Simulation summary

HSE12 predicts that LaRh2NiB [P4/mmm, tetragonal] has a V/N of 14.6 A^3/atom.
DFT-r2SCAN gives MgZnCd5Te7 [Cm, monoclinic] (4 GPa) a V/N of 31.4 A^3/atom.
DFT-r2SCAN gives zinc blende CdS (+1% [001] uniaxial strain, lateral dimensions fixed) a nearest-neighbor distance averaged over all atoms of 2.556 Å, a minimum distance from Cd to its nearest neighbors of 2.556 Å and a longest Cd bond length in the first coordination shell of 2.556 Å.
r2SCAN+rVV10 predicts that Mg2Zn4Se3Te3 [P3m1, trigonal] has a directionally averaged hole effective mass (harmonic mean) of 0.383 m0.
DFT-PBEsol predicts that K2HgSiS2Se2 [C2, monoclinic] has a CBM effective mass of 0.21 m0.
DFT-PBEsol predicts that MgSe [P42/mnm] (+2.25% shear strain between [001] and [110]) has an E(ε) − E(0) of 0.539 meV atom⁻¹ and a shear component of the stress tensor of 0.283 GPa.
mBEEF gives HfMoSn2S8 [C2/m] a calculated band gap of 0.00 eV.
HISS gives MnZnSi [P4/nmm] (remark: not the ground state; doubtful) a V/N of 16.2 A^3/atom.